Relaxed structures from a DFT study of interstitial Na at the Zn core of the 30° Shockley partial in ZnTe (F-43m)

They can include metastable forms and reference structures, such as a clean host or a free molecule. Learned potentials proposed many of the starting structures, and made any amorphous part.

The defect in the perfect supercell (NaTe288Zn288, charge +3), relaxed in r2SCAN:
577
Lattice="22.469 -21.184 0 22.469 21.184 0 0 0 17.2967" pbc="T T T"
Zn 29.965 10.594 -0.002
Zn 20.004 17.675 -0.002
Zn 21.225 -17.652 2.16
Te 21.225 -15.003 2.159
Te 28.71 -15.009 2.158
Zn 16.23 -14.122 2.16
Zn 23.72 -14.123 2.159
Te 16.231 -11.474 2.158
Te 23.718 -11.473 2.158
Te 31.191 -11.482 2.159
Zn 11.239 -10.591 2.16
Zn 18.726 -10.594 2.159
Zn 26.21 -10.591 2.159
Te 11.24 -7.943 2.158
Te 18.727 -7.945 2.157
Te 26.208 -7.941 2.158
Zn 13.736 -7.064 2.16
Zn 21.219 -7.062 2.157
Zn 28.693 -7.046 2.161
Zn 36.238 -7.015 2.213
Te 6.249 -4.413 2.16
Te 13.737 -4.416 2.158
Te 21.223 -4.413 2.157
Te 28.705 -4.404 2.158
Te 36.206 -4.388 2.162
Zn 8.746 -3.536 2.159
Zn 16.233 -3.537 2.158
Zn 23.715 -3.528 2.157
Zn 31.191 -3.511 2.162
Zn 38.713 -3.515 2.17
Te 1.256 -0.878 2.16
Te 8.743 -0.887 2.159
Te 16.233 -0.889 2.158
Te 23.72 -0.879 2.157
Te 31.207 -0.869 2.158
Te 38.703 -0.872 2.16
Zn 3.752 -0.001 2.161
Zn 11.24 -0.012 2.159
Zn 18.728 -0.006 2.158
Zn 26.213 0.006 2.158
Zn 33.704 0.011 2.16
Zn 41.202 0.007 2.162
Te 3.749 2.649 2.159
Te 11.24 2.638 2.159
Te 18.731 2.645 2.158
Te 26.217 2.654 2.157
Te 33.706 2.656 2.159
Te 41.198 2.653 2.16
Zn 6.245 3.523 2.16
Zn 13.742 3.496 2.165
Zn 21.226 3.527 2.157
Zn 28.711 3.538 2.159
Zn 36.203 3.535 2.16
Te 13.75 6.149 2.178
Te 21.229 6.178 2.158
Te 28.714 6.186 2.158
Te 36.204 6.182 2.159
Zn 8.735 7.045 2.167
Zn 16.246 7.044 2.157
Zn 23.725 7.062 2.159
Zn 31.211 7.065 2.159
Te 16.247 9.7 2.172
Te 23.726 9.712 2.159
Te 31.212 9.713 2.16
Zn 11.207 10.549 2.209
Zn 18.75 10.585 2.16
Zn 26.223 10.594 2.16
Te 18.761 13.239 2.179
Te 26.223 13.243 2.16
Zn 21.258 14.129 2.168
Zn 28.72 14.122 2.16
Te 21.234 16.777 2.162
Zn 23.732 17.657 2.161
Te 33.639 -7.893 2.274
Te 22.474 -18.534 4.322
Zn 24.97 -17.655 4.322
Te 17.479 -15.002 4.321
Te 24.968 -15.005 4.321
Zn 19.975 -14.123 4.322
Zn 27.462 -14.126 4.322
Te 12.488 -11.473 4.321
Te 19.975 -11.474 4.321
Te 27.46 -11.474 4.321
Zn 14.983 -10.593 4.321
Zn 22.468 -10.592 4.321
Zn 29.95 -10.596 4.333
Te 14.983 -7.945 4.321
Te 22.467 -7.943 4.319
Te 29.925 -7.942 4.331
Zn 9.994 -7.063 4.322
Zn 17.478 -7.065 4.32
Zn 24.958 -7.057 4.321
Te 9.993 -4.415 4.321
Te 17.48 -4.416 4.319
Te 24.964 -4.409 4.319
Te 32.449 -4.373 4.332
Te 39.955 -4.405 4.325
Zn 5.004 -3.53 4.322
Zn 12.489 -3.536 4.321
Zn 19.974 -3.533 4.319
Zn 27.455 -3.521 4.323
Zn 34.957 -3.511 4.334
Te 5 -0.881 4.322
Te 12.489 -0.887 4.321
Te 19.977 -0.884 4.319
Te 27.462 -0.874 4.319
Te 34.954 -0.869 4.322
Te 42.448 -0.878 4.323
Zn 0.007 0.002 4.323
Zn 7.497 -0.005 4.322
Zn 14.987 -0.015 4.322
Zn 22.471 0 4.319
Zn 29.955 0.012 4.321
Zn 37.453 0.009 4.324
Te 7.495 2.646 4.321
Te 14.991 2.635 4.326
Te 22.474 2.649 4.319
Te 29.96 2.658 4.32
Te 37.452 2.654 4.322
Zn 9.991 3.518 4.321
Zn 17.484 3.521 4.321
Zn 24.968 3.533 4.32
Zn 32.457 3.538 4.321
Zn 39.949 3.534 4.323
Te 9.989 6.172 4.322
Te 17.486 6.174 4.322
Te 24.971 6.183 4.32
Te 32.459 6.185 4.321
Zn 12.483 7.043 4.328
Zn 19.983 7.057 4.321
Zn 27.467 7.065 4.321
Zn 34.955 7.063 4.321
Te 12.495 9.699 4.335
Te 19.985 9.709 4.324
Te 27.468 9.714 4.321
Zn 14.991 10.586 4.329
Zn 22.483 10.592 4.323
Zn 29.965 10.594 4.323
Te 14.998 13.237 4.339
Te 22.488 13.242 4.329
Te 29.966 13.242 4.322
Zn 17.496 14.136 4.33
Zn 24.983 14.126 4.325
Te 24.976 16.774 4.323
Zn 19.987 17.659 4.324
Zn 32.367 -6.992 4.462
Zn 21.225 -17.653 6.484
Te 21.224 -15.004 6.483
Te 28.713 -15.006 6.482
Zn 16.23 -14.121 6.484
Zn 23.718 -14.124 6.483
Te 16.231 -11.473 6.483
Te 23.717 -11.474 6.481
Te 31.207 -11.477 6.484
Zn 11.24 -10.591 6.484
Zn 18.726 -10.594 6.484
Zn 26.209 -10.591 6.484
Te 11.241 -7.943 6.483
Te 18.725 -7.945 6.481
Te 26.2 -7.942 6.485
Te 33.711 -7.944 6.505
Zn 13.736 -7.064 6.483
Zn 21.217 -7.061 6.481
Zn 28.683 -7.049 6.496
Zn 36.207 -7.045 6.492
Te 6.25 -4.41 6.484
Te 13.737 -4.415 6.482
Te 21.222 -4.413 6.481
Te 28.705 -4.402 6.484
Te 36.206 -4.404 6.486
Zn 8.747 -3.533 6.484
Zn 16.233 -3.538 6.483
Zn 23.714 -3.528 6.481
Zn 31.191 -3.501 6.497
Zn 38.705 -3.521 6.488
Te 1.254 -0.879 6.484
Te 8.744 -0.883 6.483
Te 16.236 -0.889 6.483
Te 23.72 -0.879 6.48
Te 31.204 -0.861 6.486
Te 38.701 -0.876 6.484
Zn 3.752 -0.001 6.484
Zn 11.241 -0.006 6.483
Zn 18.729 -0.004 6.482
Zn 26.213 0.007 6.481
Zn 33.703 0.013 6.486
Zn 41.199 0.004 6.485
Te 3.75 2.649 6.483
Te 11.241 2.644 6.482
Te 18.732 2.646 6.482
Te 26.217 2.655 6.481
Te 33.706 2.658 6.484
Te 41.197 2.652 6.484
Zn 6.246 3.527 6.483
Zn 13.738 3.52 6.483
Zn 21.227 3.529 6.482
Zn 28.711 3.539 6.482
Zn 36.203 3.536 6.485
Te 13.74 6.173 6.484
Te 21.228 6.179 6.482
Te 28.715 6.186 6.482
Te 36.204 6.183 6.483
Zn 8.738 7.054 6.485
Zn 16.236 7.054 6.483
Zn 23.725 7.062 6.483
Zn 31.211 7.066 6.483
Te 16.238 9.707 6.485
Te 23.726 9.712 6.485
Te 31.213 9.713 6.484
Zn 11.228 10.586 6.491
Zn 18.736 10.592 6.484
Zn 26.223 10.595 6.484
Te 18.736 13.242 6.486
Te 26.226 13.244 6.485
Zn 21.234 14.126 6.486
Zn 28.722 14.125 6.485
Te 21.23 16.774 6.485
Zn 23.728 17.656 6.485
Te 22.474 -18.533 8.646
Zn 24.97 -17.654 8.646
Te 17.479 -15.003 8.645
Te 24.969 -15.004 8.643
Zn 19.974 -14.124 8.646
Zn 27.463 -14.124 8.644
Te 12.487 -11.472 8.646
Te 19.974 -11.475 8.645
Te 27.461 -11.473 8.643
Zn 14.983 -10.592 8.646
Zn 22.468 -10.593 8.644
Zn 29.952 -10.588 8.643
Te 14.983 -7.944 8.645
Te 22.462 -7.943 8.643
Te 29.952 -7.939 8.642
Zn 9.995 -7.061 8.646
Zn 17.479 -7.066 8.645
Zn 24.95 -7.055 8.644
Zn 32.441 -7.045 8.644
Te 9.994 -4.413 8.645
Te 17.481 -4.418 8.644
Te 24.962 -4.408 8.643
Te 32.453 -4.4 8.644
Te 39.953 -4.408 8.646
Zn 5.003 -3.53 8.647
Zn 12.49 -3.534 8.645
Zn 19.974 -3.533 8.644
Zn 27.452 -3.518 8.644
Zn 34.949 -3.518 8.645
Te 5 -0.88 8.646
Te 12.489 -0.885 8.644
Te 19.978 -0.884 8.643
Te 27.461 -0.872 8.644
Te 34.953 -0.873 8.645
Te 42.447 -0.878 8.646
Zn 0.006 0.002 8.646
Zn 7.497 -0.003 8.646
Zn 14.985 -0.008 8.644
Zn 22.472 0 8.643
Zn 29.952 0.02 8.646
Zn 37.451 0.007 8.647
Te 7.496 2.648 8.644
Te 14.988 2.643 8.643
Te 22.475 2.649 8.643
Te 29.959 2.663 8.645
Te 37.452 2.653 8.646
Zn 9.991 3.525 8.643
Zn 17.483 3.525 8.644
Zn 24.969 3.534 8.644
Zn 32.457 3.54 8.646
Zn 39.948 3.533 8.646
Te 9.992 6.177 8.643
Te 17.484 6.176 8.643
Te 24.972 6.183 8.645
Te 32.459 6.186 8.645
Zn 12.487 7.054 8.643
Zn 19.981 7.059 8.644
Zn 27.468 7.065 8.645
Zn 34.956 7.064 8.646
Te 12.49 9.708 8.643
Te 19.982 9.71 8.644
Te 27.47 9.714 8.645
Zn 14.986 10.592 8.643
Zn 22.479 10.593 8.646
Zn 29.966 10.595 8.646
Te 14.988 13.243 8.644
Te 22.48 13.243 8.645
Te 29.968 13.243 8.645
Zn 17.487 14.129 8.645
Zn 24.977 14.125 8.646
Te 24.975 16.774 8.646
Zn 19.982 17.658 8.647
Zn 21.224 -17.653 10.808
Te 21.224 -15.004 10.807
Te 28.713 -15.006 10.804
Zn 16.23 -14.121 10.808
Zn 23.718 -14.125 10.806
Te 16.231 -11.473 10.807
Te 23.717 -11.475 10.805
Te 31.207 -11.476 10.8
Zn 11.239 -10.591 10.808
Zn 18.726 -10.594 10.808
Zn 26.209 -10.592 10.804
Te 11.241 -7.943 10.807
Te 18.726 -7.946 10.807
Te 26.199 -7.942 10.802
Te 33.711 -7.944 10.784
Zn 13.737 -7.064 10.808
Zn 21.218 -7.061 10.807
Zn 28.683 -7.05 10.79
Zn 36.206 -7.046 10.796
Te 6.25 -4.412 10.807
Te 13.737 -4.416 10.806
Te 21.222 -4.412 10.806
Te 28.705 -4.403 10.803
Te 36.206 -4.404 10.803
Zn 8.746 -3.533 10.807
Zn 16.233 -3.538 10.806
Zn 23.714 -3.526 10.805
Zn 31.191 -3.501 10.792
Zn 38.705 -3.521 10.805
Te 1.255 -0.879 10.807
Te 8.745 -0.883 10.806
Te 16.236 -0.889 10.803
Te 23.719 -0.878 10.806
Te 31.204 -0.861 10.804
Te 38.701 -0.876 10.807
Zn 3.752 0 10.808
Zn 11.242 -0.006 10.806
Zn 18.73 -0.005 10.805
Zn 26.212 0.007 10.807
Zn 33.704 0.013 10.805
Zn 41.199 0.005 10.808
Te 3.75 2.65 10.807
Te 11.241 2.644 10.804
Te 18.733 2.645 10.804
Te 26.217 2.655 10.806
Te 33.706 2.658 10.807
Te 41.197 2.652 10.808
Zn 6.246 3.527 10.806
Zn 13.737 3.52 10.803
Zn 21.228 3.528 10.805
Zn 28.711 3.54 10.808
Zn 36.203 3.536 10.808
Te 13.74 6.172 10.801
Te 21.229 6.179 10.804
Te 28.714 6.187 10.807
Te 36.204 6.183 10.807
Zn 8.738 7.055 10.802
Zn 16.236 7.055 10.803
Zn 23.725 7.062 10.807
Zn 31.211 7.066 10.808
Te 16.238 9.708 10.802
Te 23.727 9.712 10.806
Te 31.212 9.714 10.808
Zn 11.228 10.586 10.795
Zn 18.736 10.592 10.805
Zn 26.224 10.594 10.807
Te 18.737 13.242 10.803
Te 26.226 13.243 10.805
Zn 21.235 14.127 10.806
Zn 28.723 14.123 10.808
Te 21.23 16.775 10.807
Zn 23.728 17.656 10.808
Zn 32.367 -6.993 12.829
Te 22.473 -18.533 12.97
Zn 24.97 -17.655 12.969
Te 17.479 -15.003 12.969
Te 24.968 -15.005 12.967
Zn 19.975 -14.123 12.97
Zn 27.462 -14.126 12.966
Te 12.487 -11.473 12.969
Te 19.975 -11.474 12.969
Te 27.46 -11.475 12.965
Zn 14.983 -10.592 12.97
Zn 22.468 -10.592 12.968
Zn 29.951 -10.596 12.954
Te 14.983 -7.944 12.97
Te 22.467 -7.943 12.968
Te 29.926 -7.943 12.954
Zn 9.994 -7.062 12.97
Zn 17.478 -7.064 12.97
Zn 24.958 -7.056 12.967
Te 9.993 -4.414 12.969
Te 17.481 -4.416 12.968
Te 24.964 -4.409 12.966
Te 32.448 -4.374 12.956
Te 39.955 -4.407 12.966
Zn 5.003 -3.53 12.97
Zn 12.49 -3.536 12.969
Zn 19.974 -3.533 12.969
Zn 27.455 -3.52 12.964
Zn 34.956 -3.513 12.955
Te 5 -0.881 12.969
Te 12.49 -0.887 12.967
Te 19.976 -0.884 12.968
Te 27.462 -0.874 12.968
Te 34.954 -0.871 12.967
Te 42.448 -0.878 12.969
Zn 0.007 0.002 12.97
Zn 7.497 -0.004 12.969
Zn 14.987 -0.015 12.965
Zn 22.47 0 12.968
Zn 29.955 0.013 12.969
Zn 37.453 0.008 12.969
Te 7.495 2.647 12.967
Te 14.99 2.634 12.959
Te 22.474 2.65 12.967
Te 29.96 2.659 12.969
Te 37.452 2.654 12.97
Zn 9.991 3.518 12.966
Zn 17.484 3.521 12.966
Zn 24.969 3.534 12.969
Zn 32.457 3.538 12.97
Zn 39.948 3.534 12.97
Te 9.99 6.172 12.963
Te 17.486 6.173 12.962
Te 24.971 6.183 12.969
Te 32.459 6.185 12.969
Zn 12.483 7.042 12.957
Zn 19.983 7.057 12.967
Zn 27.467 7.066 12.97
Zn 34.956 7.064 12.97
Te 12.495 9.7 12.951
Te 19.985 9.708 12.964
Te 27.468 9.714 12.969
Zn 14.992 10.587 12.958
Zn 22.483 10.592 12.969
Zn 29.965 10.594 12.971
Te 14.996 13.238 12.951
Te 22.489 13.242 12.962
Te 29.967 13.242 12.97
Zn 17.496 14.135 12.959
Zn 24.984 14.126 12.967
Te 24.976 16.775 12.968
Zn 19.987 17.66 12.969
Te 33.639 -7.893 15.014
Zn 21.226 -17.651 15.132
Te 21.225 -15.002 15.132
Te 28.71 -15.008 15.129
Zn 16.231 -14.122 15.132
Zn 23.72 -14.123 15.13
Te 16.231 -11.474 15.131
Te 23.719 -11.473 15.129
Te 31.19 -11.483 15.126
Zn 11.24 -10.592 15.132
Zn 18.726 -10.593 15.132
Zn 26.21 -10.591 15.127
Te 11.24 -7.944 15.131
Te 18.726 -7.945 15.131
Te 26.209 -7.941 15.129
Zn 13.735 -7.064 15.133
Zn 21.219 -7.061 15.131
Zn 28.694 -7.047 15.126
Zn 36.237 -7.012 15.077
Te 6.249 -4.413 15.131
Te 13.737 -4.416 15.13
Te 21.223 -4.413 15.13
Te 28.706 -4.404 15.128
Te 36.206 -4.386 15.127
Zn 8.745 -3.535 15.131
Zn 16.232 -3.537 15.13
Zn 23.715 -3.528 15.129
Zn 31.191 -3.511 15.127
Zn 38.714 -3.515 15.123
Te 1.256 -0.878 15.131
Te 8.743 -0.886 15.13
Te 16.234 -0.888 15.129
Te 23.719 -0.88 15.13
Te 31.207 -0.869 15.13
Te 38.704 -0.872 15.131
Zn 3.753 -0.001 15.132
Zn 11.241 -0.012 15.13
Zn 18.729 -0.005 15.13
Zn 26.212 0.006 15.13
Zn 33.704 0.01 15.13
Zn 41.203 0.007 15.131
Te 3.749 2.649 15.13
Te 11.24 2.639 15.128
Te 18.731 2.645 15.128
Te 26.217 2.654 15.131
Te 33.706 2.655 15.131
Te 41.199 2.654 15.131
Zn 6.245 3.524 15.129
Zn 13.742 3.495 15.121
Zn 21.226 3.528 15.129
Zn 28.712 3.537 15.131
Zn 36.203 3.536 15.132
Te 13.75 6.149 15.107
Te 21.229 6.178 15.129
Te 28.715 6.185 15.131
Te 36.204 6.182 15.131
Zn 8.736 7.044 15.119
Zn 16.247 7.042 15.129
Zn 23.725 7.062 15.131
Zn 31.211 7.065 15.132
Te 16.247 9.699 15.115
Te 23.726 9.712 15.131
Te 31.212 9.713 15.132
Zn 11.207 10.548 15.079
Zn 18.75 10.585 15.13
Zn 26.223 10.595 15.132
Te 18.762 13.238 15.109
Te 26.224 13.244 15.131
Zn 21.26 14.13 15.123
Zn 28.721 14.123 15.132
Te 21.234 16.778 15.13
Zn 23.732 17.657 15.131
Te 22.476 -18.529 17.294
Zn 24.972 -17.652 17.294
Te 17.48 -15.003 17.293
Te 24.969 -15.002 17.292
Zn 19.975 -14.123 17.295
Zn 27.463 -14.126 17.292
Te 12.487 -11.473 17.294
Te 19.976 -11.474 17.293
Te 27.458 -11.474 17.291
Zn 14.982 -10.593 17.294
Zn 22.47 -10.592 17.292
Zn 29.946 -10.595 17.291
Na 34.958 -8.825 17.293
Te 14.983 -7.945 17.294
Te 22.469 -7.943 17.292
Te 29.94 -7.944 17.292
Zn 9.993 -7.063 17.294
Zn 17.477 -7.065 17.293
Zn 24.959 -7.057 17.292
Zn 32.396 -7.012 17.295
Te 9.992 -4.415 17.292
Te 17.48 -4.416 17.292
Te 24.965 -4.409 17.291
Te 32.453 -4.385 17.293
Te 39.968 -4.377 17.295
Zn 5.002 -3.534 17.295
Zn 12.489 -3.537 17.293
Zn 19.974 -3.533 17.292
Zn 27.454 -3.521 17.292
Zn 34.954 -3.511 17.294
Te 4.997 -0.885 17.294
Te 12.488 -0.888 17.292
Te 19.976 -0.884 17.292
Te 27.462 -0.875 17.292
Te 34.955 -0.871 17.293
Te 42.454 -0.867 17.295
Zn 0.014 0.007 17.294
Zn 7.493 -0.013 17.294
Zn 14.985 -0.014 17.292
Zn 22.47 0 17.292
Zn 29.955 0.011 17.293
Zn 37.454 0.009 17.294
Te 7.486 2.637 17.292
Te 14.987 2.637 17.291
Te 22.473 2.65 17.291
Te 29.96 2.657 17.293
Te 37.452 2.654 17.294
Zn 9.982 3.497 17.292
Zn 17.483 3.517 17.292
Zn 24.968 3.533 17.293
Zn 32.457 3.537 17.294
Zn 39.949 3.534 17.295
Te 9.965 6.15 17.291
Te 17.487 6.171 17.291
Te 24.971 6.182 17.293
Te 32.459 6.184 17.293
Zn 12.488 6.872 17.291
Zn 19.985 7.054 17.292
Zn 27.467 7.065 17.293
Zn 34.955 7.063 17.294
Te 12.49 9.564 17.291
Te 19.985 9.707 17.293
Te 27.468 9.714 17.293
Zn 15.048 10.548 17.292
Zn 22.484 10.593 17.294
Te 22.483 13.243 17.293
Te 29.966 13.242 17.294
Te 15.122 13.291 17.292
Zn 24.981 14.124 17.294
Zn 17.658 14.187 17.293
Te 24.974 16.773 17.294
